First-principles data

crystal	space group	functional	result
Ge<sub>3</sub>ZrTi<sub>2</sub>O<sub>9</sub>	P4/mmm	SevenNet-0 (machine-learned potential)	mean atomic volume 13 Å^3/atom
Li<sub>2</sub>CuSb	Fm-3m	PBEsol	cell parameter a 6.250 angstrom; calculated density 5.419 g/cm^3; average nearest-neighbor distance ⟨d<sub>NN</sub>⟩ 2.706 angstrom
HfWVC<sub>2</sub>	R3m	PBEsol	calculated density 12.30 g/cm^3; average nearest-neighbor distance ⟨d<sub>NN</sub>⟩ 2.120 angstrom; cell parameter a 3.079 angstrom; c 21.57 angstrom; mean bond length between the W site and its 3 nearest neighbours 2.080 angstrom
Al<sub>8</sub>P<sub>5</sub>As<sub>3</sub>	Pm	SevenNet-0+D3(BJ) (machine-learned potential)	lowest zone-center optical phonon frequency (negative if imaginary) 86.23 cm⁻¹